triclinic Cu$_{2}$ZnSiTe$_{2}$Se$_{2}$ [P1, no. 1]
functional: rSCAN
remark: doubtful: it includes the strain energy of another functional's geometry
ΔE$_{mix}$ vs. P1 Cu$_{2}$ZnSiTe$_{4}$ and P1 Cu$_{2}$ZnSiSe$_{4}$: 14.54 meV/atom

triclinic Cu$_{4}$Zn$_{2}$Si$_{2}$TeSe$_{7}$ [P1, no. 1]
functional: HSE
ΔE$_{mix}$ vs. P1 Cu$_{2}$ZnSiTe$_{4}$ and P1 Cu$_{2}$ZnSiSe$_{4}$: 7.630 meV/atom